Calculated properties

Task: estimate the rev-vdW-DF2 result for the reaction AlH2(N(CH3)3)* → AlH(N(CH3)3)* + H* on Ir(111).
Answer: Al-H bond length in the transition state (breaking bond) 2.83 Å, magnitude of the imaginary frequency at the transition state in the rigid-slab approximation 93 cm-1, net atomic Bader charges summed over the adsorbate in the transition state 1.71 e and zero-point energy correction to the forward activation energy -0.06 eV

Q: What does rev-vdW-DF2 give for the reaction AlH3(N(CH3)3)* → AlH2(N(CH3)3)* + H* on Al/Ni-terminated NiAl(110) precovered with 6.4 Cl per nm² (slab cell with a surface area of 0.94 nm²) (remark: the layer rearranges into a higher form than its reference, and a lower one may exist; the search may have missed a lower arrangement of the layer)?
A: The Al-H bond length in the transition state (breaking bond) is 2.60 Å, the magnitude of the imaginary frequency at the transition state in the rigid-slab approximation is 423 cm-1, the net atomic Bader charges summed over the adsorbate in the transition state is 0.47 e and the zero-point energy correction to the forward activation energy is -0.08 eV.

Q: What does rev-vdW-DF2 give for AlH$_2$Br(a) → AlHBr(a) + H(a) on Al$_3$Sc(111)-Al/Sc?
A: The Al-H bond length in the transition state (breaking bond) is 1.89 Å, the magnitude of the imaginary frequency at the transition state in the rigid-slab approximation is 55 cm-1, the net atomic Bader charges summed over the adsorbate in the transition state is -0.99 e and the zero-point energy correction to the forward activation energy is -0.05 eV.

Task: estimate the rev-vdW-DF2 result for AlH(CH$_3$)Br* → Al(CH$_3$)Br* + H* on the Al-terminated Al$_3$Ta(110) surface.
Answer: Al-H bond length in the transition state (breaking bond) 2.58 Å, magnitude of the imaginary frequency at the transition state in the rigid-slab approximation 350 cm-1, net atomic Bader charges summed over the adsorbate in the transition state -1.02 e and zero-point energy correction to the forward activation energy -0.06 eV

Q: What does rev-vdW-DF2 give for H abstraction from adsorbed AlH$_2$(N(CH$_3$)$_3$), giving AlH(N(CH$_3$)$_3$)* + H*, on Al-terminated RuAl(100)?
A: The Al-H bond length in the transition state (breaking bond) is 3.62 Å, the magnitude of the imaginary frequency at the transition state in the rigid-slab approximation is 184 cm-1, the net atomic Bader charges summed over the adsorbate in the transition state is -0.90 e and the zero-point energy correction to the forward activation energy is -0.09 eV.